DFT results

one Ir atom on free-standing monolayer 1T-TiS2 with one S vacancy in the upper face, where it lands from below | r2SCAN+rVV10 (remark: the spin state depends on the k-mesh) | Hirshfeld moment of Ir 0.00 μB | net spin moment 0 μB